compound & symmetry & system & theory & remark & local moment on the Ir atom (charge +2, in its PAW sphere) [μB] & local moment on the Ir atom (charge +1, in its PAW sphere) [μB] & local moment on the Ir atom (charge 0, in its PAW sphere) [μB] \\
\hline
Pb2ZrTiO6 & R3m & Ir on Pb's site, on the 3a site with 9 O neighbours at a mean 2.77 Å & DFT-r2SCAN & a lower state may be missing; the spin is unsure & 1.78 & 1.34 & 0.74 \\